Calculated properties

crystal & symmetry & system & theory & La displacement from the ideal lattice site [angstrom] \\
\hline
zinc-blende GaP & F-43m & La on Ga's site, neutral & r2SCAN & 0.00 \\